{"compound": "La2NiTiO6", "space_group": "P21/c", "method": "r2SCAN+U", "vibrational Helmholtz free energy at 50 K [meV atom⁻¹]": 59, "vibrational Helmholtz free energy at 100 K [meV atom⁻¹]": 57, "vibrational Helmholtz free energy at 200 K [meV atom⁻¹]": 47, "vibrational Helmholtz free energy at 298 K [meV atom⁻¹]": 29, "vibrational Helmholtz free energy at 600 K [meV atom⁻¹]": -65, "vibrational Helmholtz free energy at 1000 K [meV atom⁻¹]": -245}
{"compound": "Ag2Mg3F8 (silver magnesium fluoride)", "space_group": "C2/m, monoclinic", "method": "r²SCAN", "vibrational Helmholtz free energy at 50 K [meV atom⁻¹]": 50, "vibrational Helmholtz free energy at 100 K [meV atom⁻¹]": 47, "vibrational Helmholtz free energy at 200 K [meV atom⁻¹]": 34, "vibrational Helmholtz free energy at 298 K [meV atom⁻¹]": 13, "vibrational Helmholtz free energy at 600 K [meV atom⁻¹]": -93, "vibrational Helmholtz free energy at 1000 K [meV atom⁻¹]": -292}
{"compound": "BaGdCuSe3 (barium gadolinium copper selenide)", "space_group": "Cmcm, orthorhombic", "method": "r2SCAN+rVV10", "vibrational Helmholtz free energy at 50 K [meV atom⁻¹]": 21, "vibrational Helmholtz free energy at 100 K [meV atom⁻¹]": 16, "vibrational Helmholtz free energy at 200 K [meV atom⁻¹]": -10, "vibrational Helmholtz free energy at 298 K [meV atom⁻¹]": -47, "vibrational Helmholtz free energy at 600 K [meV atom⁻¹]": -205, "vibrational Helmholtz free energy at 1000 K [meV atom⁻¹]": -475}
{"compound": "ordered Hg0.2Cd0.8O", "space_group": "C2/m, monoclinic", "method": "r²SCAN", "vibrational Helmholtz free energy at 50 K [meV atom⁻¹]": 39, "vibrational Helmholtz free energy at 100 K [meV atom⁻¹]": 35, "vibrational Helmholtz free energy at 200 K [meV atom⁻¹]": 19, "vibrational Helmholtz free energy at 298 K [meV atom⁻¹]": -8, "vibrational Helmholtz free energy at 600 K [meV atom⁻¹]": -130, "vibrational Helmholtz free energy at 1000 K [meV atom⁻¹]": -351}
{"compound": "ordered BeSe0.5S0.5", "space_group": "I-42d, tetragonal", "method": "r²SCAN", "vibrational Helmholtz free energy at 50 K [meV atom⁻¹]": 68, "vibrational Helmholtz free energy at 100 K [meV atom⁻¹]": 66, "vibrational Helmholtz free energy at 200 K [meV atom⁻¹]": 59, "vibrational Helmholtz free energy at 298 K [meV atom⁻¹]": 44, "vibrational Helmholtz free energy at 600 K [meV atom⁻¹]": -38, "vibrational Helmholtz free energy at 1000 K [meV atom⁻¹]": -202}
{"compound": "Li2Ba2US5", "space_group": "C2/m", "method": "r²SCAN", "vibrational Helmholtz free energy at 50 K [meV atom⁻¹]": 36, "vibrational Helmholtz free energy at 100 K [meV atom⁻¹]": 32, "vibrational Helmholtz free energy at 200 K [meV atom⁻¹]": 14, "vibrational Helmholtz free energy at 298 K [meV atom⁻¹]": -14, "vibrational Helmholtz free energy at 600 K [meV atom⁻¹]": -142, "vibrational Helmholtz free energy at 1000 K [meV atom⁻¹]": -370}
{"compound": "CsKSiSeS2", "space_group": "C2/m, monoclinic", "method": "r2SCAN+rVV10", "vibrational Helmholtz free energy at 50 K [meV atom⁻¹]": 33, "vibrational Helmholtz free energy at 100 K [meV atom⁻¹]": 27, "vibrational Helmholtz free energy at 200 K [meV atom⁻¹]": 3, "vibrational Helmholtz free energy at 298 K [meV atom⁻¹]": -31, "vibrational Helmholtz free energy at 600 K [meV atom⁻¹]": -177, "vibrational Helmholtz free energy at 1000 K [meV atom⁻¹]": -430}
{"compound": "PrOBr", "space_group": "P4/nmm", "method": "r2SCAN+rVV10", "vibrational Helmholtz free energy at 50 K [meV atom⁻¹]": 40, "vibrational Helmholtz free energy at 100 K [meV atom⁻¹]": 36, "vibrational Helmholtz free energy at 200 K [meV atom⁻¹]": 18, "vibrational Helmholtz free energy at 298 K [meV atom⁻¹]": -9, "vibrational Helmholtz free energy at 600 K [meV atom⁻¹]": -134, "vibrational Helmholtz free energy at 1000 K [meV atom⁻¹]": -359}